First-principles data

* the aqueous cleavage of the Si-Ge bond of Si(GeH3)(SiH3)(OH)-GeH3 (a cluster model of SiGe) by OH⁻, 3 further explicit waters, etchant at 1 mol/L, an alternative to the lowest path found, direct path with no adduct: ωB97M-V/SMD//B3LYP-D4 (remark: this method missed its lab check; ωB97M-V's barriers for Ge and SiGe are far above those from measured etch rates) Gibbs free energy barrier at 25 °C (largest rise from the reactants or any preceding minimum) 57.9 kJ/mol
* platinum dialuminide (Fm-3m, cubic), indium replacing aluminum: r2SCAN (remark: not checked against measurements) heat of solution of indium (references: bulk In and bulk Al) 0.90 eV
* a Si dangling bond (backed by two Si and one O) near the interface of HfO2 on Si(001), 0.4 Å into the Si from interface 1, the upper (001) face of Si against HfO2, total charge 0, reaction: Si• + HCl → Si-Cl + H: r2SCAN (remark: one path at one site in one model; the released atom ends up bonded, not free; a doubtful saddle; no saddle lies above both ends; more than one step, with one saddle converged; the path dips below its end; the products have a lower arrangement; not checked against measurements) activation energy for the reverse reaction, E$_{a}$,r 0.89 eV
* hydroxylated α-Al$_{2}$O$_{3}$(0001) surface with 15.3 bridging OH groups per nm², band of the symmetric Mo-F stretch of F bonded to Mo (one mode per cell) at the reacting site after the step O-H* + O-MoF5* → (O)2MoF4* + HF (earlier: MoF6 binds at O-H and loses F as HF), 1.4 nm² cell: rev-vdW-DF2 (remark: the product may have lower forms) average length of the stretching bonds 1.899 Å